Relaxed structures from a DFT study of interstitial C near the interface of SiO2 on 4H-SiC(11-20)

They can include metastable forms and reference structures, such as a clean host or a free molecule. Learned potentials proposed many of the starting structures, and made any amorphous part.

A periodic cell (C81H4O57Si106, charge +1, net moment 1 μB), relaxed in HSE06:
248
Lattice="10.6618 0 0 0 10.0772 0 0.455 0.5969 26.1351" pbc="T T T"
C 4.445 7.056 0.467
Si 2.781 0.163 0.648
C 2.823 2.075 0.611
C 8.088 2.062 0.591
Si 4.545 5.166 0.658
Si 8.132 0.206 0.801
Si 1.023 2.651 0.788
Si 6.312 2.68 0.83
C 0.917 4.543 0.775
C 6.322 4.57 0.809
Si 9.884 5.341 0.77
C 10.007 7.211 0.774
C 1.046 9.525 0.79
Si 1.123 7.678 0.917
C 6.778 8.066 1.233
C 6.54 9.432 1.253
Si 3.688 2.692 2.209
Si 9.02 2.739 2.181
C 3.686 4.581 2.223
Si 3.758 7.727 2.193
C 3.681 9.628 2.216
Si 0.148 0.205 2.281
C 0.125 2.084 2.291
C 5.454 2.062 2.342
C 9.007 4.644 2.27
Si 1.906 5.179 2.284
Si 7.23 5.256 2.28
C 7.257 7.21 2.291
Si 9.117 7.819 2.301
C 9.049 9.685 2.308
Si 5.411 0.207 2.422
C 2.008 7.052 2.357
Si 2.804 0.188 3.79
Si 8.144 0.228 3.841
C 2.799 2.083 3.762
C 8.139 2.117 3.759
Si 1.019 2.707 3.823
Si 6.363 2.73 3.839
C 1.023 4.588 3.823
C 6.361 4.627 3.816
Si 4.582 5.23 3.779
Si 9.914 5.227 3.817
C 4.631 7.13 3.753
C 9.939 7.129 3.819
Si 1.07 7.74 3.839
C 1.045 9.629 3.802
Si 6.381 7.786 3.892
C 6.366 9.655 3.901
C 0.14 2.085 5.349
Si 3.693 2.716 5.32
Si 9.031 2.721 5.33
C 3.699 4.606 5.317
C 9.031 4.607 5.344
Si 3.715 7.754 5.317
C 3.702 9.644 5.325
C 9.037 9.65 5.349
Si 0.152 0.195 5.351
Si 5.469 0.214 5.405
C 5.473 2.104 5.362
Si 1.925 5.229 5.351
Si 7.258 5.237 5.361
C 1.942 7.124 5.357
C 7.28 7.127 5.366
Si 9.049 7.761 5.362
C 4.605 7.13 6.844
Si 2.81 0.197 6.872
Si 8.145 0.203 6.891
C 2.808 2.091 6.852
C 8.139 2.095 6.863
Si 1.032 2.714 6.889
Si 6.364 2.722 6.898
C 1.04 4.603 6.88
C 6.369 4.607 6.882
Si 4.594 5.235 6.866
Si 9.929 5.236 6.881
C 9.939 7.131 6.877
Si 1.051 7.755 6.89
Si 6.377 7.758 6.896
C 1.039 9.642 6.878
C 6.37 9.645 6.904
Si 0.147 0.2 8.421
Si 5.476 0.2 8.432
C 5.473 2.093 8.422
C 10.804 2.093 8.424
Si 3.697 2.715 8.398
Si 9.031 2.719 8.412
C 3.708 4.604 8.396
C 9.04 4.606 8.404
Si 1.935 5.235 8.418
Si 7.266 5.238 8.418
C 1.942 7.13 8.408
C 7.274 7.13 8.408
Si 3.714 7.754 8.39
Si 9.047 7.757 8.416
C 3.703 9.642 8.398
C 9.036 9.645 8.411
C 2.803 2.086 9.917
C 8.136 2.093 9.941
C 6.379 4.604 9.946
Si 4.605 5.233 9.937
Si 9.938 5.237 9.938
C 4.614 7.126 9.904
C 9.947 7.131 9.934
Si 1.054 7.758 9.945
Si 6.387 7.756 9.94
C 1.033 9.649 9.949
Si 2.808 10.271 9.939
Si 8.142 10.276 9.947
Si 1.031 2.717 9.971
Si 6.362 2.717 9.963
C 1.049 4.604 9.95
C 6.367 9.645 9.95
Si 3.686 2.709 11.449
Si 3.726 7.741 11.435
C 5.461 2.095 11.496
C 10.791 2.108 11.526
Si 9.022 2.72 11.478
C 3.716 4.59 11.464
C 9.055 4.607 11.463
Si 1.951 5.238 11.486
Si 7.28 5.236 11.477
C 1.953 7.131 11.461
C 7.306 7.131 11.452
Si 9.074 7.764 11.473
C 3.699 9.631 11.466
C 9.029 9.649 11.47
Si 5.461 10.281 11.479
Si 10.802 10.287 11.493
C 2.751 2.063 12.921
C 4.679 7.063 12.894
C 8.103 2.075 13.002
Si 6.35 2.715 13.049
C 6.401 4.598 13.023
Si 4.621 5.187 13.007
Si 9.974 5.26 12.976
C 9.98 7.142 13.007
Si 1.097 7.773 13.01
Si 6.409 7.769 12.958
C 1.02 9.649 13.019
C 6.328 9.659 13
Si 2.785 10.261 12.998
Si 8.105 10.256 13.002
Si 1.035 2.751 13.079
C 1.102 4.648 13.052
Si 3.589 2.625 14.441
Si 8.996 2.761 14.447
Si 3.885 7.712 14.387
C 9.059 4.64 14.478
Si 7.311 5.332 14.497
C 2.105 7.233 14.511
C 7.288 7.19 14.497
Si 9.046 7.73 14.531
C 3.738 9.554 14.484
C 9.009 9.586 14.478
Si 10.718 10.243 14.525
C 5.377 2.072 14.571
C 10.74 2.065 14.611
C 3.747 4.528 14.583
Si 2.016 5.356 14.595
Si 5.465 10.254 14.583
H 8.516 9.958 15.383
H 2.893 2.119 15.64
O 4.783 7.296 15.721
O 0.984 5.085 15.818
O 9.725 6.95 15.85
O 3.076 9.506 15.785
O 6.218 9.498 15.833
O 5.491 2.725 15.864
O 6.455 5.04 15.854
Si 10.042 5.344 15.912
Si 1.813 8.425 15.935
O 0.583 9.473 15.867
O 8.459 2.379 15.962
O 0.338 2.46 16.002
Si 5.013 4.314 15.976
Si 6.315 7.854 15.957
Si 9.683 2.846 16.946
O 9.623 4.463 17.217
O 1.738 7.575 17.29
O 4.383 4.633 17.414
O 6.968 7.524 17.404
O 9.637 2.114 18.348
Si 4.566 4.211 18.948
Si 1.823 7.764 18.881
Si 7.202 8.127 18.894
O 8.684 8.787 19.001
O 5.926 9.105 19.148
O 3.989 2.74 19.172
O 3.408 7.979 19.151
O 0.741 8.922 19.239
O 6.125 4.207 19.341
O 3.682 10.381 19.61
O 1.46 6.455 19.769
Si 4.455 9.008 19.81
Si 9.315 2.076 19.921
O 3.768 5.215 19.901
Si 9.966 9.173 19.936
O 7.141 7.034 20.072
Si 3.287 1.721 20.175
O 1.702 1.993 20.209
O 7.767 2.377 20.241
O 9.752 0.616 20.396
Si 6.877 3.649 20.656
Si 2.477 5.655 20.748
O 10.156 3.155 20.774
Si 0.997 2.954 21.297
O 7.731 4.847 21.294
O 10.04 8.366 21.334
O 1.713 4.394 21.388
O 4.616 8.625 21.371
Si 7.205 6.347 21.524
O 3.709 1.829 21.73
O 5.817 3.273 21.801
O 3.05 6.56 21.964
O 5.729 6.417 22.212
Si 4.411 7.349 22.328
O 8.272 6.996 22.539
Si 4.985 2.187 22.621
Si 9.156 8.326 22.665
O 5.88 0.868 22.81
O 1.052 2.261 22.778
O 8.168 9.604 22.754
Si 7.15 10.456 23.651
O 4.248 7.899 23.844
O 10.112 8.303 23.985
O 4.51 2.764 24.052
O 9.955 3.507 24.064
O 7.908 1.721 24.157
Si 0.845 3.039 24.174
O 2.199 3.956 24.356
O 7.566 4.274 24.459
Si 8.591 3.033 24.798
O 6.505 9.49 24.799
O 7.178 6.989 24.924
Si 3.626 3.594 25.107
Si 3.756 8.356 25.29
Si 7.735 5.557 25.424
Si 10.263 8.963 25.441
O 4.328 5.015 25.492
O 3.803 9.991 25.482
O 2.285 7.775 25.645
O 0.867 10.009 25.608
O 9.017 9.978 25.649
O 0.767 2.436 25.682
O 9.339 5.633 25.657
Si 6.487 8.192 25.744
H 5.993 2.758 25.829
H 1.895 5.522 26.03

A periodic cell (C81H4O57Si106), relaxed in HSE06:
248
Lattice="10.6618 0 0 0 10.0772 0 0.455 0.5969 26.1351" pbc="T T T"
C 2.837 2.067 0.573
Si 6.306 7.716 0.629
Si 2.812 0.134 0.657
Si 6.366 2.425 0.724
Si 1.015 2.626 0.735
C 6.346 4.427 0.693
Si 4.607 5.148 0.725
C 4.556 7.053 0.681
C 6.361 9.675 0.687
C 8.158 2 0.845
C 0.938 4.518 0.776
Si 9.92 5.338 0.783
C 10.066 7.214 0.778
C 1.092 9.502 0.779
Si 8.125 0.117 0.875
Si 1.18 7.655 0.923
Si 3.7 2.643 2.193
C 3.702 4.526 2.244
Si 7.24 5.148 2.243
C 7.25 7.085 2.179
C 3.676 9.584 2.234
Si 0.141 0.137 2.266
Si 5.449 0.113 2.265
C 0.161 2.026 2.27
C 5.445 1.989 2.275
Si 9.069 2.699 2.299
C 9.038 4.594 2.277
Si 1.921 5.135 2.291
Si 3.723 7.681 2.272
Si 9.055 7.713 2.273
C 9.044 9.579 2.336
C 1.991 7.004 2.396
Si 2.81 0.137 3.781
Si 8.139 0.148 3.83
C 2.813 2.03 3.757
C 8.143 2.044 3.805
Si 1.042 2.649 3.807
Si 6.361 2.651 3.786
C 1.032 4.531 3.824
C 6.361 4.542 3.789
Si 4.588 5.169 3.787
Si 9.923 5.184 3.821
C 4.621 7.067 3.792
C 9.927 7.071 3.817
Si 1.045 7.688 3.848
Si 6.389 7.689 3.771
C 1.042 9.578 3.798
C 6.367 9.575 3.793
Si 0.146 0.138 5.337
Si 5.476 0.137 5.326
C 0.143 2.03 5.338
C 5.477 2.032 5.327
Si 3.701 2.656 5.305
Si 9.03 2.661 5.344
C 3.703 4.546 5.325
C 9.032 4.547 5.344
Si 1.928 5.175 5.347
Si 7.258 5.176 5.327
C 7.267 7.07 5.316
Si 3.712 7.696 5.325
Si 9.038 7.699 5.342
C 3.701 9.585 5.319
C 1.936 7.07 5.366
C 9.031 9.588 5.351
C 2.809 2.037 6.845
C 8.138 2.039 6.874
Si 1.033 2.661 6.874
Si 6.362 2.662 6.866
C 1.037 4.549 6.88
C 6.368 4.551 6.863
Si 4.594 5.181 6.86
Si 9.925 5.184 6.873
C 4.6 7.075 6.854
C 9.93 7.078 6.874
Si 1.043 7.701 6.886
Si 6.373 7.7 6.852
C 1.035 9.59 6.872
C 6.365 9.59 6.862
Si 2.811 10.22 6.856
Si 8.14 10.223 6.876
C 5.47 2.043 8.403
C 10.801 2.045 8.416
Si 3.694 2.665 8.384
Si 9.026 2.669 8.407
C 3.704 4.554 8.396
C 9.035 4.557 8.402
Si 1.93 5.186 8.411
Si 7.261 5.187 8.397
C 1.935 7.081 8.413
C 7.265 7.081 8.388
Si 3.71 7.704 8.386
Si 9.039 7.707 8.402
C 3.698 9.592 8.392
C 9.029 9.595 8.405
Si 5.472 10.225 8.396
Si 10.803 10.228 8.407
C 2.798 2.042 9.91
C 8.13 2.048 9.938
Si 6.355 2.671 9.944
C 1.043 4.561 9.949
C 6.373 4.56 9.936
Si 4.598 5.188 9.93
Si 9.931 5.193 9.929
C 4.606 7.081 9.908
C 9.938 7.087 9.932
Si 1.046 7.713 9.942
Si 6.38 7.711 9.921
C 1.026 9.605 9.943
C 6.359 9.601 9.931
Si 2.803 10.226 9.927
Si 8.135 10.231 9.934
Si 1.026 2.673 9.958
Si 3.679 2.669 11.438
C 7.294 7.093 11.447
Si 3.718 7.702 11.434
C 5.453 2.055 11.485
C 10.782 2.069 11.516
Si 9.013 2.68 11.469
C 3.709 4.551 11.462
C 9.046 4.567 11.459
Si 1.944 5.199 11.481
Si 7.27 5.196 11.465
C 1.944 7.092 11.469
Si 9.064 7.724 11.465
C 3.69 9.591 11.462
C 9.019 9.61 11.464
Si 5.453 10.241 11.46
Si 10.793 10.247 11.48
C 2.743 2.027 12.914
C 4.662 7.029 12.903
C 8.091 2.04 12.996
Si 6.338 2.681 13.038
C 6.39 4.564 13.018
Si 4.609 5.152 13.003
Si 9.963 5.226 12.969
C 9.969 7.107 13.005
Si 1.087 7.738 13.017
Si 6.396 7.734 12.954
C 1.011 9.613 13.011
C 6.315 9.624 12.99
Si 2.776 10.225 12.992
Si 8.093 10.22 12.99
Si 1.026 2.718 13.063
C 1.093 4.616 13.051
Si 3.577 2.594 14.433
Si 8.985 2.731 14.435
Si 3.871 7.682 14.4
C 9.048 4.611 14.473
Si 7.298 5.301 14.492
C 2.089 7.208 14.541
C 7.274 7.161 14.5
Si 9.034 7.7 14.523
C 3.724 9.524 14.488
C 8.998 9.555 14.467
Si 10.705 10.219 14.505
C 5.364 2.044 14.566
C 10.729 2.039 14.587
C 3.734 4.496 14.581
Si 2.005 5.327 14.597
Si 5.453 10.224 14.574
H 8.508 9.93 15.373
H 2.883 2.087 15.632
O 4.775 7.274 15.733
O 0.972 5.062 15.823
O 9.712 6.926 15.846
O 3.07 9.482 15.795
O 6.212 9.476 15.824
O 5.478 2.697 15.861
O 6.444 5.008 15.851
Si 10.028 5.32 15.905
O 0.573 9.478 15.856
O 8.461 2.346 15.955
O 0.34 2.442 15.972
Si 4.999 4.287 15.977
Si 6.308 7.833 15.967
Si 1.792 8.421 15.964
Si 9.692 2.821 16.925
O 9.61 4.437 17.206
O 4.36 4.638 17.401
O 6.952 7.532 17.427
O 1.649 7.664 17.371
O 9.686 2.094 18.327
Si 7.139 8.19 18.907
Si 4.551 4.385 18.975
Si 1.673 7.883 18.968
O 8.562 8.969 18.993
O 5.809 9.087 19.122
O 4.051 2.911 19.315
O 3.234 8.163 19.27
O 6.109 4.496 19.36
O 0.562 8.998 19.355
O 3.771 0.464 19.663
O 3.693 5.432 19.822
O 1.344 6.562 19.849
Si 9.3 2.214 19.886
Si 4.387 9.099 19.88
Si 9.782 9.315 20.022
O 7.762 2.618 20.092
O 7.177 7.162 20.136
O 1.741 2.072 20.211
Si 3.333 1.851 20.26
O 9.63 0.769 20.471
Si 6.885 3.851 20.625
O 10.187 3.292 20.686
Si 2.437 5.788 20.767
Si 1.002 3.046 21.266
O 7.762 5.001 21.333
O 1.758 4.465 21.369
O 9.689 8.566 21.44
O 4.59 8.716 21.436
Si 7.155 6.475 21.593
O 5.809 3.392 21.719
O 3.726 1.927 21.826
O 2.999 6.681 21.998
O 5.628 6.412 22.134
Si 4.389 7.419 22.382
Si 5.035 2.347 22.646
O 1.049 2.341 22.734
O 8.006 7.235 22.725
Si 8.948 8.534 22.869
O 5.961 1.077 22.951
O 8.036 9.797 23.284
O 8.202 2.336 23.452
O 10.236 4.089 23.749
Si 7.297 1.039 23.883
O 4.387 7.896 23.922
O 10.097 8.348 24.003
O 4.658 2.986 24.078
Si 0.936 3.256 24.062
Si 8.762 3.626 24.245
O 7.655 4.835 24.171
O 2.325 4.08 24.262
Si 3.664 3.694 25.12
H 5.485 1.231 25.397
Si 3.952 8.308 25.407
O 0.818 2.547 25.515
Si 7.767 5.84 25.459
O 7.395 7.449 25.475
Si 10.304 8.993 25.46
O 3.906 9.952 25.529
O 4.297 5.124 25.551
O 0.976 9.96 25.576
O 9.161 10.125 25.65
C 6.529 1.272 25.68
O 9.373 5.77 25.664
O 2.461 7.731 25.728
O 9.052 3.165 25.762
H 1.922 5.517 26.045

A periodic cell (C81H4O57Si106), relaxed in HSE06:
248
Lattice="10.6618 0 0 0 10.0772 0 0.455 0.5969 26.1351" pbc="T T T"
C 4.48 7.049 0.465
C 2.828 2.066 0.622
C 8.083 2.06 0.591
Si 2.803 0.15 0.666
Si 4.557 5.169 0.658
Si 8.042 0.18 0.756
Si 1.027 2.642 0.799
Si 6.312 2.674 0.844
C 0.914 4.536 0.78
C 6.325 4.564 0.822
Si 9.878 5.341 0.774
C 10.003 7.211 0.773
C 1.057 9.52 0.795
Si 1.125 7.674 0.922
C 6.822 8.085 1.204
C 6.486 9.448 1.184
Si 3.701 2.682 2.217
Si 9.011 2.729 2.173
C 3.688 4.575 2.226
Si 3.776 7.723 2.187
C 3.702 9.623 2.232
Si 0.127 0.194 2.272
C 0.12 2.078 2.296
C 9 4.641 2.274
Si 1.909 5.176 2.285
Si 7.221 5.27 2.292
C 7.221 7.213 2.322
Si 9.077 7.816 2.291
C 9.027 9.688 2.283
Si 5.475 0.173 2.437
C 5.459 2.051 2.357
C 2.013 7.048 2.362
Si 2.811 0.179 3.786
Si 8.133 0.214 3.829
C 2.798 2.077 3.77
C 8.136 2.109 3.764
Si 1.018 2.7 3.821
Si 6.36 2.723 3.844
C 1.02 4.584 3.826
C 6.357 4.619 3.83
Si 4.581 5.227 3.782
Si 9.909 5.227 3.813
C 4.622 7.125 3.769
C 9.932 7.129 3.815
Si 1.064 7.738 3.834
C 1.042 9.627 3.801
Si 6.376 7.781 3.897
C 6.361 9.65 3.959
Si 0.15 0.188 5.346
Si 3.691 2.711 5.322
Si 9.027 2.715 5.324
C 3.694 4.601 5.324
C 9.028 4.602 5.348
Si 1.921 5.226 5.349
Si 3.709 7.751 5.317
C 3.696 9.64 5.34
Si 5.467 0.207 5.425
C 0.138 2.08 5.354
C 5.468 2.1 5.377
Si 7.254 5.234 5.364
C 1.935 7.121 5.363
C 7.277 7.122 5.384
Si 9.044 7.757 5.356
C 9.036 9.646 5.352
Si 2.805 0.193 6.873
Si 8.141 0.197 6.888
C 2.804 2.088 6.861
C 8.136 2.092 6.869
Si 1.028 2.71 6.888
Si 6.36 2.719 6.9
C 1.036 4.599 6.885
C 6.366 4.603 6.892
Si 4.591 5.231 6.865
Si 9.924 5.233 6.879
C 4.6 7.127 6.853
C 9.935 7.128 6.882
Si 1.046 7.751 6.889
Si 6.375 7.754 6.9
C 1.034 9.639 6.884
C 6.366 9.642 6.932
Si 5.474 0.197 8.442
Si 10.805 0.197 8.419
C 5.469 2.091 8.432
C 10.8 2.09 8.429
Si 3.693 2.712 8.399
Si 9.026 2.715 8.409
C 3.704 4.6 8.403
C 9.036 4.603 8.409
Si 1.931 5.232 8.417
Si 7.262 5.235 8.42
C 1.938 7.127 8.413
C 7.271 7.127 8.419
Si 3.711 7.751 8.39
Si 9.043 7.754 8.414
C 3.698 9.64 8.408
C 9.032 9.642 8.416
C 2.799 2.084 9.924
C 8.132 2.091 9.946
Si 4.602 5.23 9.938
Si 9.935 5.234 9.936
C 4.611 7.123 9.911
C 9.944 7.128 9.939
Si 1.051 7.755 9.944
Si 6.385 7.754 9.943
Si 2.804 10.269 9.941
Si 8.138 10.273 9.948
Si 1.027 2.715 9.971
Si 6.358 2.715 9.966
C 1.046 4.602 9.955
C 6.376 4.602 9.953
C 1.029 9.647 9.955
C 6.363 9.642 9.964
Si 3.723 7.739 11.437
C 5.457 2.093 11.503
C 10.787 2.107 11.531
Si 3.682 2.707 11.451
Si 9.018 2.718 11.478
C 3.713 4.588 11.47
C 9.053 4.605 11.467
Si 1.948 5.235 11.486
Si 7.277 5.234 11.478
C 1.95 7.129 11.465
C 7.304 7.129 11.459
Si 9.072 7.762 11.473
C 3.695 9.629 11.472
C 9.026 9.648 11.476
Si 5.458 10.279 11.484
Si 10.798 10.285 11.494
C 2.747 2.061 12.927
C 4.677 7.061 12.898
C 8.1 2.074 13.006
C 6.398 4.596 13.028
Si 4.619 5.186 13.008
Si 9.972 5.259 12.976
C 9.978 7.14 13.01
Si 1.095 7.771 13.01
Si 6.407 7.768 12.961
C 1.017 9.648 13.024
C 6.325 9.657 13.007
Si 2.782 10.26 13
Si 8.102 10.254 13.004
Si 1.031 2.75 13.081
Si 6.347 2.714 13.051
C 1.1 4.646 13.055
Si 3.587 2.624 14.443
Si 8.993 2.761 14.448
Si 3.884 7.711 14.389
C 9.057 4.64 14.48
Si 7.308 5.332 14.498
C 2.104 7.232 14.512
C 7.285 7.19 14.501
Si 9.044 7.729 14.531
C 3.736 9.553 14.487
C 9.007 9.585 14.482
Si 10.716 10.242 14.528
C 5.374 2.071 14.574
C 10.735 2.064 14.615
C 3.745 4.527 14.588
Si 2.014 5.355 14.595
Si 5.462 10.253 14.585
H 8.513 9.957 15.386
H 2.894 2.121 15.645
O 4.782 7.298 15.725
O 0.982 5.084 15.819
O 3.074 9.506 15.788
O 6.215 9.5 15.837
O 5.492 2.723 15.867
O 6.454 5.039 15.857
Si 10.04 5.344 15.911
O 9.723 6.951 15.852
Si 1.812 8.423 15.934
O 0.581 9.472 15.87
O 8.454 2.383 15.964
O 0.332 2.46 16.008
Si 5.013 4.312 15.979
Si 6.315 7.855 15.96
Si 9.675 2.849 16.949
O 9.619 4.468 17.217
O 1.743 7.567 17.285
O 4.388 4.628 17.419
O 6.971 7.53 17.405
O 9.621 2.123 18.351
Si 1.83 7.764 18.876
Si 7.202 8.13 18.898
Si 4.577 4.208 18.954
O 8.687 8.785 19.006
O 3.415 7.981 19.141
O 5.926 9.112 19.144
O 4.007 2.734 19.176
O 0.745 8.923 19.218
O 6.137 4.213 19.344
O 3.677 10.38 19.607
O 1.465 6.454 19.76
Si 4.456 9.011 19.812
Si 9.316 2.081 19.93
O 3.766 5.21 19.895
Si 9.977 9.172 19.934
O 7.129 7.029 20.062
Si 3.297 1.721 20.184
O 1.715 2.003 20.212
O 7.771 2.388 20.259
O 9.764 0.618 20.381
Si 6.88 3.664 20.671
Si 2.48 5.657 20.747
O 10.166 3.158 20.772
Si 1.004 2.955 21.308
O 7.735 4.864 21.302
O 10.076 8.364 21.326
O 1.714 4.399 21.387
O 4.614 8.63 21.369
Si 7.202 6.365 21.53
O 3.723 1.824 21.733
O 5.803 3.297 21.799
O 3.051 6.57 21.951
O 5.723 6.425 22.204
Si 4.407 7.359 22.339
O 8.27 7.042 22.516
Si 5.001 2.188 22.628
Si 9.182 8.352 22.659
O 8.235 9.661 22.701
O 5.917 0.882 22.769
O 1.058 2.26 22.78
Si 7.18 10.454 23.625
O 4.219 7.901 23.84
O 10.129 8.304 23.978
O 4.517 2.752 24.057
O 9.96 3.493 24.068
O 7.902 1.728 24.153
Si 0.849 3.029 24.187
O 2.21 3.939 24.358
O 7.571 4.267 24.458
O 6.532 9.407 24.67
Si 8.591 3.028 24.816
O 7.148 6.944 24.889
Si 3.637 3.58 25.123
Si 3.785 8.346 25.313
Si 7.729 5.548 25.43
Si 10.27 8.969 25.442
O 4.333 5.004 25.496
O 3.821 9.984 25.494
O 0.894 9.994 25.604
O 9.045 10.004 25.604
O 0.774 2.426 25.691
O 9.337 5.627 25.659
O 2.308 7.766 25.664
Si 6.567 8.205 25.742
H 5.983 2.775 25.84
H 1.894 5.515 26.037

A periodic cell (C81H4O57Si106, charge -1, net moment 1 μB), relaxed in HSE06:
248
Lattice="10.6618 0 0 0 10.0772 0 0.455 0.5969 26.1351" pbc="T T T"
C 2.745 1.995 0.57
Si 6.292 7.619 0.65
Si 2.753 0.07 0.681
Si 6.363 2.319 0.683
Si 0.925 2.575 0.737
C 6.302 4.328 0.663
Si 4.566 5.07 0.72
C 4.528 6.979 0.676
C 0.907 4.457 0.825
Si 9.882 5.234 0.818
C 10.022 7.108 0.776
C 1.035 9.421 0.809
C 6.313 9.568 0.751
Si 1.138 7.57 0.933
Si 8.079 10.096 0.937
C 8.08 1.841 1.029
Si 3.658 2.572 2.19
Si 7.203 5.058 2.239
C 7.218 6.996 2.209
Si 0.1 0.061 2.296
C 5.412 1.921 2.275
C 0.127 1.951 2.299
Si 9.046 2.626 2.331
C 3.673 4.455 2.259
C 9.004 4.516 2.323
Si 1.895 5.067 2.315
Si 3.695 7.613 2.275
Si 9.024 7.621 2.289
C 3.632 9.517 2.256
Si 5.409 10.119 2.295
C 1.962 6.936 2.41
C 9.017 9.48 2.382
C 2.786 1.963 3.774
Si 1.015 2.58 3.825
Si 6.325 2.577 3.792
C 6.33 4.468 3.8
Si 4.559 5.097 3.797
C 4.589 6.998 3.803
C 9.904 6.995 3.838
Si 6.36 7.617 3.788
C 1.011 9.509 3.826
C 6.334 9.505 3.824
Si 2.777 10.147 3.8
C 8.112 1.974 3.851
C 1.006 4.461 3.851
Si 9.895 5.111 3.851
Si 1.018 7.619 3.864
Si 8.108 10.154 3.858
C 5.449 1.966 5.346
Si 3.675 2.591 5.319
C 3.677 4.482 5.344
Si 7.23 5.108 5.337
C 7.241 7.002 5.336
Si 3.686 7.631 5.337
C 3.673 9.52 5.34
Si 5.448 10.148 5.348
C 0.117 1.965 5.362
Si 9.002 2.596 5.374
C 9.006 4.481 5.375
Si 1.903 5.109 5.366
C 1.911 7.004 5.385
Si 9.012 7.632 5.359
C 9.003 9.521 5.38
Si 0.117 10.15 5.359
C 2.784 1.977 6.864
C 8.112 1.977 6.904
Si 1.009 2.6 6.892
Si 6.337 2.6 6.882
C 1.014 4.489 6.902
C 6.344 4.489 6.88
Si 4.57 5.12 6.876
Si 9.901 5.123 6.895
C 4.576 7.014 6.871
C 9.907 7.016 6.893
Si 1.02 7.641 6.902
Si 6.35 7.639 6.869
C 1.011 9.529 6.893
C 6.34 9.528 6.885
Si 2.786 10.16 6.874
Si 8.115 10.161 6.899
C 5.447 1.986 8.422
C 10.778 1.988 8.434
Si 3.672 2.608 8.401
Si 9.003 2.612 8.428
C 3.684 4.498 8.417
C 9.014 4.5 8.425
Si 1.91 5.13 8.43
Si 7.239 5.13 8.413
C 1.914 7.025 8.43
C 7.244 7.024 8.405
Si 3.689 7.647 8.402
Si 9.018 7.65 8.42
C 3.675 9.536 8.411
C 9.007 9.538 8.427
Si 5.45 10.168 8.414
Si 10.781 10.171 8.424
C 2.779 1.99 9.93
Si 9.912 5.141 9.949
C 4.587 7.029 9.925
C 9.919 7.034 9.949
Si 6.36 7.659 9.937
C 6.338 9.549 9.947
Si 2.783 10.174 9.944
C 8.109 1.996 9.959
Si 1.006 2.621 9.972
Si 6.335 2.619 9.961
C 1.025 4.509 9.969
C 6.354 4.508 9.953
Si 4.58 5.136 9.952
Si 1.028 7.66 9.959
C 1.007 9.552 9.958
Si 8.114 10.178 9.952
C 5.435 2.008 11.501
C 10.765 2.02 11.524
Si 3.662 2.622 11.458
Si 8.995 2.631 11.487
C 3.694 4.504 11.489
C 9.03 4.519 11.477
Si 7.252 5.149 11.483
Si 1.929 5.151 11.501
C 1.928 7.044 11.484
C 7.277 7.045 11.462
Si 3.7 7.653 11.453
Si 9.047 7.675 11.483
C 3.671 9.544 11.477
C 9.001 9.562 11.48
Si 5.434 10.194 11.474
Si 10.775 10.198 11.492
C 2.732 1.989 12.936
C 4.645 6.985 12.922
C 8.072 1.996 13.01
C 6.375 4.522 13.033
Si 4.594 5.108 13.04
Si 9.951 5.181 12.988
C 9.955 7.062 13.02
Si 1.074 7.693 13.034
Si 6.378 7.69 12.97
C 0.995 9.568 13.017
C 6.296 9.581 12.998
Si 2.758 10.186 13.007
Si 8.073 10.176 13.006
Si 6.321 2.641 13.056
Si 1.014 2.675 13.065
C 1.083 4.573 13.07
Si 8.975 2.689 14.445
Si 3.857 7.646 14.419
Si 3.563 2.562 14.464
C 9.035 4.569 14.485
Si 7.287 5.26 14.507
C 7.259 7.122 14.512
Si 9.018 7.657 14.54
C 3.707 9.487 14.497
C 8.983 9.512 14.477
Si 10.687 10.182 14.504
C 5.349 2.011 14.581
C 10.719 2.001 14.567
C 3.728 4.46 14.634
Si 1.997 5.289 14.625
C 2.075 7.172 14.557
Si 5.432 10.194 14.577
H 8.501 9.892 15.385
H 2.873 2.036 15.656
O 4.767 7.247 15.747
O 0.958 5.037 15.842
O 3.058 9.447 15.806
O 6.202 9.455 15.815
O 0.356 2.421 15.93
O 5.479 2.646 15.879
O 6.449 4.963 15.863
Si 10.012 5.274 15.927
O 9.692 6.881 15.86
O 0.561 9.454 15.854
O 8.478 2.284 15.962
Si 6.298 7.815 15.979
Si 1.774 8.392 15.98
Si 5.011 4.237 16.056
Si 9.723 2.759 16.924
O 9.605 4.372 17.211
O 1.606 7.648 17.382
O 6.954 7.574 17.434
O 4.468 4.596 17.504
O 9.832 1.984 18.285
Si 7.084 8.346 18.873
Si 1.64 7.895 18.982
O 8.535 9.079 18.962
O 5.729 9.236 18.987
Si 4.708 4.398 19.112
O 3.215 8.156 19.244
O 0.531 9.024 19.349
O 4.25 2.886 19.392
O 3.633 0.467 19.628
O 6.205 4.644 19.551
O 7.819 2.84 19.709
Si 9.315 2.289 19.805
O 3.659 5.383 19.845
O 1.32 6.568 19.849
Si 4.344 9.148 19.822
Si 9.754 9.403 20.012
O 7.011 7.44 20.166
Si 3.436 1.878 20.306
O 1.864 2.182 20.271
O 9.59 0.854 20.48
O 10.298 3.368 20.497
Si 7.142 3.902 20.816
Si 2.425 5.807 20.773
Si 1.015 3.112 21.261
O 7.85 5.336 21.261
O 9.671 8.633 21.426
O 4.587 8.778 21.383
O 1.743 4.535 21.477
Si 7.071 6.676 21.57
O 5.765 3.578 21.714
O 3.89 1.831 21.857
O 8.158 3.154 22.042
O 2.949 6.778 21.965
O 5.564 6.471 22.129
Si 4.346 7.492 22.344
O 0.936 2.374 22.726
Si 5.14 2.461 22.653
O 7.816 7.521 22.73
Si 8.934 8.661 22.859
O 6.205 1.329 23.028
O 8.228 10.03 23.314
Si 8.596 3.735 23.443
O 10.155 4.203 23.642
O 4.332 7.942 23.9
O 7.612 4.925 24.035
O 10.058 8.305 23.996
Si 7.415 1.133 24.088
O 4.612 2.998 24.093
Si 0.768 3.293 24.055
O 2.212 4.016 24.314
O 8.399 2.407 24.378
Si 3.579 3.642 25.12
H 5.431 1.088 25.439
Si 7.76 5.718 25.436
Si 3.914 8.26 25.406
O 0.54 2.647 25.546
O 7.442 7.344 25.538
Si 10.257 8.906 25.47
O 4.189 5.077 25.581
O 0.902 9.916 25.61
O 3.845 9.896 25.558
O 9.335 5.485 25.745
O 2.425 7.67 25.737
O 9.079 9.975 25.73
C 6.462 1.151 25.761
H 1.877 5.452 26.083
